Formula  Space group  Case  Functional  Remark  Result
HfTiTe₄  P2/m  -  LDA  doubtful: it includes the strain energy of another functional's geometry  formation energy -0.74 eV per atom
Li₂BaGeO₄  I4̄2m  -  HSE06  -  calculated smallest direct gap 5.751 eV
Ru₂Al₃  I4/mmm  under biaxial strain of -0.5% in the (001) plane  PBEsol  -  density of states within about 0.2 eV of the Fermi level 0.274 states/eV per atom; energy relative to the unstrained cell 0.846 meV/atom; mean in-plane stress, positive in tension -1.898 GPa
Fe₄Ni₅  I4/mmm  -  r2SCAN  -  magnetic moment 1.72 μB per atom
Sn3ZnO4  Amm2  -  rVV10  -  hole mass (harmonic mean over directions) 0.849 m_e
Ga₂AlSb₂As  C222₁  -  PBEsol  -  lowest optical phonon at the zone centre (negative if imaginary) 54.33 cm⁻¹
MgZn₂HgTe₄  I4̄  -  HSE12s  -  calculated band gap 1.78 eV
Ti₂Pt₂InSb  I4̄2d  under biaxial strain of +1.2% in the (001) plane  PBEsol  doubtful  electron effective mass 0.73 electron masses
Ti₄CrMoPt₂  P4/mmm  -  r2SCAN  doubtful: the cells may be in different spin or electronic states, so their differences needn't come from the stated change  density of states within about 0.2 eV of the Fermi level 0.673 states/eV per atom; shear modulus (Hill average) 59.07 GPa; Young's modulus (Hill average) 160.9 GPa; elastic constant C11 291.4 GPa; elastic constant C12 162.4 GPa; elastic constant C13 128.5 GPa
Sb4SeSTe4  Pm  -  HSE06+D3  -  electron effective mass 0.24 electron masses
Ru₆CoSi₇  P4/mmm  -  r2SCAN  -  elastic constant C33 526.4 GPa; elastic constant C44 67.98 GPa; Poisson's ratio (Hill average) 0.334; longitudinal speed of sound in a polycrystal 6.975 km/s; transverse speed of sound in a polycrystal 3.482 km/s; elastic Debye temperature 506.7 K
Ti₂Rh₂In  P4/mbm  -  r2SCAN  -  density 8.474 g/cm³; mean distance to the nearest neighbour 2.664 Å; lattice constant a 7.378 Å; lattice constant c 2.998 Å; mean distance from the Rh site to its 11 nearest neighbours 2.760 Å